DFT results

According to r2SCAN+rVV10, Y4Bi3 [I-43d] has a states at the Fermi level of 0.30 per eV per atom.
According to r2SCAN, Sc4CoRhCu2 [R-3m] has a states at the Fermi level of 0.60 per eV per atom.
At the r2SCAN level, GdCu4Ag [F-43m] shows a states at the Fermi level of 0.46 per eV per atom.
According to r2SCAN, Zr2TiPdN [P4/mmm] has a states at the Fermi level of 0.70 per eV per atom.
At the r2SCAN level, Pd3Pt2Sb [Cmmm] shows a states at the Fermi level of 0.63 per eV per atom.
At the r2SCAN level, Cu6Ga [R-3] shows a states at the Fermi level of 0.31 per eV per atom.
According to r2SCAN, HfZr6Rh2 [C2/m] has a states at the Fermi level of 0.88 per eV per atom.
At the r2SCAN level, La8GaAl2 [C2/m] shows a states at the Fermi level of 0.94 per eV per atom.
At the r2SCAN level, Ag2AuIn [I4/mmm] shows a states at the Fermi level of 0.27 per eV per atom.
At the r2SCAN+rVV10 level, PaS3 [P2_1/m] shows a states at the Fermi level of 0.22 per eV per atom.
At the r2SCAN level, Hf3NiBe2Al3 [P-62m] shows a states at the Fermi level of 0.30 per eV per atom.
According to r2SCAN+rVV10, Ni5PdTe12 [C2/m] has a states at the Fermi level of 0.46 per eV per atom.
According to r2SCAN, ScNi5Si2 [Immm] has a states at the Fermi level of 0.49 per eV per atom.
According to r2SCAN, Mn3Fe4 [I4/mmm] has a states at the Fermi level of 0.75 per eV per atom.
According to r2SCAN, Hf2TaPt9 [P4/mmm] has a states at the Fermi level of 0.54 per eV per atom.
According to r2SCAN, Hf3Mn2Ga4 [C2/m] has a states at the Fermi level of 0.45 per eV per atom.
At the r2SCAN level, CeAcSbO2 [I4mm] shows a states at the Fermi level of 0.50 per eV per atom.
At the r2SCAN+rVV10 level, Rh3Te8 [R-3] shows a states at the Fermi level of 0.30 per eV per atom.
According to r2SCAN, TbMg2 Laves phase has a states at the Fermi level of 0.97 per eV per atom.
According to r2SCAN, Ti2Mn2C3 [C2/m] has a states at the Fermi level of 0.075 per eV per atom.
At the r2SCAN+rVV10 level, Sr2MgZnBi4 [I-4m2] shows a states at the Fermi level of 0.18 per eV per atom.
According to r2SCAN, ScMgTl2 [P4/mmm] has a states at the Fermi level of 0.35 per eV per atom.
At the r2SCAN+rVV10 level, Cs2RbP2 [C2/c] shows a states at the Fermi level of 0.16 per eV per atom.
At the r2SCAN level, Au5Sb [P-62m] shows a states at the Fermi level of 0.27 per eV per atom.